formula, symmetry, system, theory, result
HfZrTi2N4, R3m, "+3% biaxial strain in the (0001) plane, other dimensions held", PET-OMAD-S (machine-learned potential), strain energy per atom 31.62 meV per atom; average in-plane stress (tensile positive) 15.19 GPa
BaKNbO6Sn, "F-43m, #216", -, GGA-PBEsol, formation energy -2.51 eV/atom